Calculations on the OH⁺ + TiF3 + 2e⁻ fragmentation channel of gas-phase TiF3(OH) under electron impact with B2GP-PLYP-D3(BJ)//ωB97X-D3(BJ) (remark: not checked against measurements) yield a thermochemical threshold energy at 0 K of 17.53 eV.
Calculations on an O atom (bonded to 2 Ga and 1 Zn at 1.82 to 1.92 Å) in amorphous Ga-Zn oxide (Ga:Zn = 1:2) (defect-free, quenched sample 2) with r²SCAN with semicore states (remark: such values missed their lab check; a learned potential made the glass) yield a quadrupole coupling C_Q of ¹⁷O of 5.39 MHz.
Calculations on the reaction O-H* + MoCl5 → O-MoCl4* + HCl at a full inhibitor layer of bis(dimethylamino)dimethylsilane (bound by SiMe2(NMe2)2 + H* → SiC4H12N* + C2H7N; 0.7 per nm²) on methylated amorphous SiO2 (a model of SiOCH), with 2.8 Si-CH3 and 1.4 OH per nm² (1.45 nm² cell) with rev-vdW-DF2//r²SCAN+rVV10 (remark: not checked against measurements; one patch of a glass that a learned potential made; the slab may have a lower form) yield a reaction energy (from the separated reactants to the adsorbed products) of 0.67 eV and a reaction energy (from the separated reactants to the separated products) of 0.93 eV.
Calculations on Co replacing Ta (Co_Ta) in hexagonal tantalum nitride (TaN) (No. 187) with PBEsol on r²SCAN geometries (remark: not checked against measurements) yield a solution energy (against bulk Co and bulk Ta) of 3.48 eV.
Calculations on planar-constrained hexagonal h-AlN with 8.33% of the cations replaced by B (lattice-matched in plane to wurtzite (0001), biaxially strained by +2%, one SQS supercell (Al44B4N48)) with DFT-r2SCAN (remark: not checked against measurements) yield a lattice constant a of 3.126 Å and a lattice constant c of 4.448 Å.
With rev-vdW-DF2//r²SCAN+rVV10, we obtain for the reaction O-H* + MoOCl4 → O-MoOCl3* + HCl at a full inhibitor layer of acetylacetone (enol) (bound by Hacac + OH* → C5H7O2* + H2O; 3.6 per nm²), less one molecule per cell, on amorphous Al2O3 with 7.2 OH/nm² (supercell area of 1.11 nm²) (remark: not checked against measurements; from a constrained structure, not a true saddle; one patch of a glass that a learned potential made; the slab has a lower form) a transition-state energy (relative to the separated reactants) of -0.33 eV, an activation barrier (from the adsorbed state) of 0.33 eV and a shift of the transition-state energy by the inhibitor (inhibited less uninhibited surface, each at its best site) of 0.66 eV.
Calculations on a surface Al atom (bonded to 6 Ru and 4 Al, and to C of the adsorbate; level with the adsorbate-free surface's top heavy atom) beside reacted Pt(MeCp)Me3 (split into C8H12Pt (on Al and Ru), CH3 (on Al and Ru) and H (on Ru)) on bare RuAl(110) (coverage 1.00 per nm²) with r²SCAN on r²SCAN+rVV10 geometries (remark: other products may be lower) yield a Bader charge of Al (ground state) of 1.96 e and a Bader charge of Al (with the core hole, counting its charge) of 0.60 e.
With LAK on r²SCAN geometries, we obtain for a Zn atom (bonded to 3 O; 2.33 Å from the defect) at interstitial H (charge -1; as a hydroxyl; nearest metals Zn at 2.3 Å, In at 2.5 Å, In at 2.6 Å, In at 3.0 Å and Ga at 3.5 Å) in InGaZnO4 in a low-density amorphous state at 5.53 g/cm³ (remark: such values missed their lab check; a learned potential made the glass; metals trap two of the electrons, and in HSE06 such forms are almost never as stable as charge +1; includes a lasting rearrangement of the glass) a quadrupole coupling C_Q of ⁶⁷Zn of 47.8 MHz.
Calculations on tetragonal Pd-Cd compound PdCd (No. 123) (crystal structure from r2SCAN) with r²SCAN + Boltzmann transport with a constant relaxation time (remark: this method missed its lab check on Hall coefficients for a constant mean free path; the mean Hall coefficient's sign depends on the scattering that is assumed) yield an ordinary weak-field Hall coefficient at 295 K (negative if electron-like) (field along a) of -0.412 ×10⁻¹⁰ m³/C, an ordinary weak-field Hall coefficient at 295 K (negative if electron-like) (field along c) of 0.911 ×10⁻¹⁰ m³/C and an ordinary weak-field Hall coefficient at 295 K (negative if electron-like) (averaged over directions) of 0.029 ×10⁻¹⁰ m³/C.
With r²SCAN+rVV10, we obtain for the reaction P-O + H2O → P-OH + H-O of one molecule with one P-O bond in phosphosilicate glass with one P to eight Si (modelled as Si32P4O74) (at one 1.58 Å bond picked for a low transition state and for a low product, with the attacked P bonded to 4 O, and the leaving O to 1 P and 1 Si at an angle of 147° to the bond) (remark: this method missed its lab check on reaction energies; the glass is a bond-switching model; other bonds change too) a reaction energy (from the free gas and the empty glass, negative if favourable) of -0.83 eV.
Calculations on the gas-phase dissociation HfMeF2 → HfF2 + CH3 with CCSD(T)//ωB97X-D3(BJ) (remark: not checked against measurements; the spin-orbit correction may lower a closed shell slightly too much) yield a bond dissociation energy at 0 K of 2.81 eV.
Calculations on the reaction Si(nBu)(OH)3 → C4H11O3Si* + H* (by O-H scission; Si(nBu)(OH)3 = butyltrihydroxysilane) on clean W(110) (supercell area of 1.13 nm²) with optB88-vdW//r²SCAN+rVV10 (remark: not checked against measurements) yield a reaction energy (from the separated reactants to the adsorbed products, with the surface annealed) of -3.10 eV.
With r²SCAN+rVV10, we obtain for one CO2 molecule in a-SiC:H (42 at.% H, Si40C44H60) (static, min.-energy site, 1 cell, d(center–nearest atom) = 2.25 Å in pristine glass, min. contact d(O···H) = 2.35 Å) (remark: the glass is a bond-switching model; for the intact gas, which may also react with the glass) a Bader charge of the molecule of -0.06 e, a longest bond length in the molecule of 1.170 Å, a largest displacement of an atom of the glass of 0.12 Å and a strain energy of the glass of 0.06 eV.
Calculations on a pair made of a Si-on-C antisite and a C-site vacancy (Si_C–V_C) in 4H-SiC (4H polytype, charge -1, spin 1/2, on the quasi-cubic site of C and the quasi-cubic site of C, about C1 symmetry, nucleus: Si with 4 Si at 2.17 to 2.22 Å, part of the defect, 3.35 Å from the atom with the most spin) with DD-PBE0 on HSE06 geometries (remark: the isotropic part lacks core polarization) yield an isotropic ²⁹Si hyperfine coupling a of 3.79 MHz and an axial ²⁹Si hyperfine coupling b (A∥ = a + 2b) of 0.48 MHz.
With DFT-r2SCAN, we obtain for a N-on-Ga antisite (N_Ga) in wurtzite GaN (No. 186) (charge +1, C3v symmetry, local vibrational mode: the 2nd highest of 5, mainly a stretch of N-N, degenerate, in a phonon gap) a share of the mode's kinetic energy (on an N 1.51 Å from the defect's N) of 0.33, a share of the mode's kinetic energy (on the defect's N) of 0.15, a share of the mode's kinetic energy (on an N 1.49 Å from the defect's N) of 0.14 and a share of the mode's kinetic energy (on an N 1.48 Å from the defect's N) of 0.14.
With PBEsol on r²SCAN+rVV10 geometries, we obtain for a zero-bias MIM junction of FE Hf0.5Zr0.5O2(111) (Pca2_1) with Ru(0001) on both sides (6 cation planes thick, ordered alloy, hcp Ru strained to fit the film, abrupt single-domain model, polarization counted from cubic fluorite, with 1 O removed for each outermost cation at its top interface, polarized away from the top interface) (remark: the same calculation in HSE06 missed its lab check) an electron barrier (interface that the polarization points away from) of 1.32 eV, an electron barrier (interface that the polarization points toward) of 1.69 eV, a hole barrier (interface that the polarization points away from) of 2.69 eV and a hole barrier (interface that the polarization points toward) of 2.33 eV.
Calculations on a single In-for-Cu substitution 3.5 Å under the terminating Al plane of θ-CuAl2(001) with r²SCAN+rVV10 on rescaled rev-vdW-DF2 geometries (remark: the same calculation in rev-vdW-DF2 missed its lab check on pure metals) yield a substitution energy (In taken from gaseous InH3 minus 3/2 H2, Cu returned to solid Cu) of 0.12 eV.
With DD-PBE0 on HSE06 geometries, we obtain for an In-site vacancy (V_In) in bixbyite In2O3 (No. 206) (charge -2, spin 1/2, on the In site with 6 O at a mean 2.19 Å, about C1 symmetry, nucleus: In with 6 O at 2.09 to 2.28 Å, 4.91 Å from the atom with the most spin) (remark: this charge is never the stable one) a quadrupole coupling eQVzz/h of ¹¹⁵In of -139 MHz and a net spin on the atom (in its Voronoi cell) of 0.000 electrons.
With DFT-PBEsol, we obtain for the band of the antisymmetric deformation of GeH3 bonded to Ge (2 modes per cell) at the reacting site after the step GeH4(g) + Cl* → GeH3* + HCl(g) (at a surface Ge atom next to Si) on chlorine-terminated Si(001) 2×1 surface (simulation cell of 2.4 nm²) (remark: not checked against measurements; the product may have lower forms) an infrared intensity (per cell, field normal to the surface) of 0.3 km/mol.
Calculations on interstitial O (O_i) in tetragonal Ti-Al compound TiAl3 (No. 139) (a further low-energy site, O surrounded by 3 Al and 1 Ti, offset 1.61 Å from the closest undisplaced Al position) with PBEsol on rescaled r²SCAN geometries (remark: not checked against measurements) yield a relative energy (above r2SCAN's most stable site, which has O next to 3 Al and 2 Ti; without zero-point energy) of 0.18 eV.
Calculations on an F atom (in C4F5; bonded to C; F-C 1.30 Å) of reacted hexafluorobutadiene (split into F (on Ir) and C4F5 (on Ir and O)) on Ir(111), with a quarter layer of O in fcc hollows (2×2) (coverage 0.98 per nm²) with PBEsol ΔSCF on r²SCAN+rVV10 geometries (remark: not checked against measurements; other products may be lower) yield a core-level F 1s binding-energy shift (relative to F bonded to C in gaseous C4F6, 1.31 Å from its heavy neighbour, after adding the adsorbate-free surface's work function) of -2.35 eV.
With r²SCAN ΔSCF on HSE06 geometries, we obtain for a Si atom (bonded to 1 Cl at 2.08 Å and 3 Si at 2.35 to 2.40 Å; bonded to the added Cl; 0.7 Å into the Si from the interface) at a Si dangling bond (backed by three Si) with added Cl (charge 0; 0.3 Å into the amorphous HfO2 from the interface) in a stack of HfO2/Si(001) (remark: atoms' shifts narrowly missed their lab check; one small model of the interface; the frozen core made Si's shifts 12% too large in test molecules) a core-level Si 2p binding-energy shift (relative to the mean line inside the Si without the defect) of 0.80 eV.
Calculations on an isolated Ba⁰–Ba⁰ atom pair (lowest-lying state found, unrestricted orbitals) with scalar-relativistic r²SCAN yield a net number of unpaired spins (2 Å apart) of 2, a net number of unpaired spins (2.2 Å apart) of 2, a net number of unpaired spins (2.4 Å apart) of 2, a net number of unpaired spins (2.6 Å apart) of 2 and a net number of unpaired spins (2.8 Å apart) of 2.
With RPBE on r²SCAN+rVV10 geometries, we obtain for one Cu atom on free-standing pristine monolayer WSe2 in the 1H phase, under 4% biaxial tension (remark: not checked against measurements) a barrier to pass through the sheet from where it lands of 1.23 eV.
With ωB97M-V/SMD//B3LYP-D4 with 12 explicit outer waters, we obtain for [RuF(OH)3(H2O)2]⁻ in aqueous solution (six-coordinate octahedral, total spin 1/2) a total intrinsic atomic orbital charge on the outer waters of -0.42 e.
With rev-vdW-DF2, we obtain for CH3C(CH)NC(CH3)O on the (111) surface of copper a net Bader charge on the adsorbate of -0.82 e, a work function change on adsorption (one adsorbate per 0.9 nm²) of -1.13 eV and a highest harmonic wavenumber of the adsorbate of 3057 cm-1.
Calculations on gaseous Mo(C16H20)(Me)2 (C16H20 has SMILES CC(C)(c1ccc[cH-]1)C(C)(C)c1ccc[cH-]1) (from the crystal with space group P21/c, 4 formula units per primitive cell, hypothetical packing copied from the W analogue) with rev-vdW-DF2 yield a dipole moment of 3.00 D and a mean Mo-C bond length of 2.296 Å.
Calculations on wurtzite Al0.75Sc0.25N doped with 4.17% La on the cation sites (unstressed, disorder represented by a single Al34Sc12La2N48 quasirandom cell) with r²SCAN+rVV10 yield an effective coordination number of Al of 4.0, a mean bond length of Al of 1.907 Å, an effective coordination number of Sc of 4.0, a mean bond length of Sc of 2.085 Å, an effective coordination number of La of 4.0 and a mean bond length of La of 2.317 Å.
Calculations on tetragonal hafnium palladium hydride (Hf2PdH2) (No. 139) (crystal structure from r2SCAN) with r²SCAN + SOC + Boltzmann transport with a constant mean free path (remark: not checked against measurements) yield a transverse orbital magnetoresistance Δρ/ρ (averaged over three axes, with field times mean free path at 100 T nm) of 0.86 %, a transverse orbital magnetoresistance Δρ/ρ (averaged over three axes, with field times mean free path at 1000 T nm) of 32 %, a longitudinal orbital magnetoresistance Δρ/ρ (averaged over three axes, with field times mean free path at 100 T nm) of 0.36 % and a longitudinal orbital magnetoresistance Δρ/ρ (averaged over three axes, with field times mean free path at 1000 T nm) of 12 %.
With r²SCAN+rVV10, we obtain for PH3 adsorbed on hydroxylated monoclinic HfO2(001), with 7.6 bridging OH per nm² (coverage 0.95 per nm², intact) (remark: not checked against measurements) an adsorption energy (negative if bound) of -0.56 eV.
With r²SCAN+rVV10, we obtain for a free-standing (010) film of 6 cation layers cut from antipolar orthorhombic (Pbca) ZrO2 (indexed on a 10.1 × 5.3 × 5.1 Å cell, at -1.5% biaxial strain, bare) (remark: this method missed its lab check) a change from the bulk in the spacing between cation layers 1 and 2 (counted from the surface, mean of both faces) of -1.6 %, a change from the bulk in the spacing between cation layers 2 and 3 (counted from the surface, mean of both faces) of 0.7 % and a change from the bulk in the spacing between cation layers 3 and 4 (counted from the surface, mean of both faces) of -0.2 %.
With r²SCAN+rVV10, we obtain for the reaction N-H* + MoOCl4 → N-MoCl4(OH)* on AlN(0001) slab in which three of every four top aluminum atoms carry NH2 and the fourth carries NH3 (supercell area of 1.00 nm²) (remark: this method missed its lab check on barriers; other bonds change too; the polar slab has an unscreened field) a transition-state energy (relative to the separated reactants) of 0.29 eV.